{"formula": "Fm-3m YN(100) on I-42d AgAlSe2(110)", "xc": "r²SCAN+rVV10", "W_sep [J/m²]": 0.900, "shortest film–substrate distance [Å]": 1.90, "potential step due to the interface dipole [eV]": -2.40}
{"formula": "Ba2TiO4 (010)/monoclinic Al2O3 (100) stack", "xc": "r²SCAN+rVV10", "W_sep [J/m²]": 0.700, "shortest film–substrate distance [Å]": 1.80, "potential step due to the interface dipole [eV]": -1.22}